Calculated properties

tetragonal BeAg2Br4 (I-42m) was studied in r2SCAN meta-GGA (remark: without LO-TO splitting), where its maximum zone-center phonon frequency (no LO-TO splitting) equals 470 cm^-1.

ZrTiSnS6 (P3m1) was studied in r2SCAN+D3(BJ), where its mass per unit volume equals 3.839 g/cm^3, its ⟨dNN⟩ equals 2.519 Å, its cell parameter a equals 3.588 Å, its cell parameter along the c axis equals 17.47 Å and its average nearest-neighbor distance at the 3-coordinate S site equals 2.519 Å.

orthorhombic LuTaO4 (Cmcm) (at the lattice parameters of LuVO4) was studied in optB86b-vdW, where its theoretical band gap Eg equals 4.24 eV.

Within r2SCAN meta-GGA, Ag2AlBTe4 (I-4) is found to have a volume of 27.5 Å³/atom.

Within r2SCAN meta-GGA, trigonal TiHg2Cu3 (P-3m1) is found to have a volume of 15.3 Å³/atom.

Within Stillinger-Weber (force field), Cd3Hg2SeTe4 (R3m) is found to have a volume of 32.6 Å³/atom.

Within HSE06 hybrid DFT, trigonal ZrWGeS6 (P3m1) is found to have a theoretical band gap Eg of 0.00 eV.

Within DFT (PBEsol), HfAuAl (P63/mmc) is found to have a N(E) within ~0.2 eV of EF of 0.797 states/eV per atom, a G_Hill of 56.42 GPa, a Young's modulus (Voigt–Reuss–Hill average) of 149.5 GPa, an elastic constant C11 of 255.2 GPa, an elastic constant C12 of 97.11 GPa and an elastic constant C13 of 121.5 GPa.